{"compound": "Ag₂KPSe₄", "space_group": "I4̄2m", "method": "GGA-PBEsol", "remark": "doubtful: the gap is so narrow that the bands may be inverted", "electron band mass [m0]": 0.15}